First-principles data

## ScIr3B4 [P63/m]
r2SCAN+rVV10 results
density: 12.92 g/cm³
energy above competing phases: -53 meV/atom
cohesive energy: 7.15 eV/atom
states at Fermi level: 0.11 per eV per atom

## In₂TlBr₃ [Cmcm]
optB86b-vdW results
density: 5.76 g/cm³
energy above competing phases: 6 meV/atom

## PtCuLiO₂ [Cmcm]
r²SCAN results
density: 9.71 g/cm³
energy above competing phases: 65 meV/atom
cohesive energy: 4.39 eV/atom
states at Fermi level: 0.33 per eV per atom

## chalcopyrite copper gallium diselenide
r²SCAN results
density: 5.53 g/cm³
energy above competing phases: -42 meV/atom
cohesive energy: 3.52 eV/atom
experiment: density 5.56 g/cm³ (chalcopyrite), cohesive energy 3.456 eV per atom (mass spectrometry)

## Ca2Ru2Si [Immm]
r²SCAN results
density: 5.19 g/cm³
energy above competing phases: 106 meV/atom
cohesive energy: 4.61 eV/atom
states at Fermi level: 0.39 per eV per atom

## KAuI₄O₁₂ [P1]
r²SCAN results
density: 5.20 g/cm³
energy above competing phases: -8 meV/atom
cohesive energy: 2.87 eV/atom

## Cu2As [P4/nmm]
r²SCAN results
density: 8.00 g/cm³
energy above competing phases: 16 meV/atom
cohesive energy: 3.54 eV/atom
states at Fermi level: 0.32 per eV per atom

## LiCa2Tl [Fm-3m]
r²SCAN results
density: 4.26 g/cm³
energy above competing phases: -24 meV/atom
states at Fermi level: 0.49 per eV per atom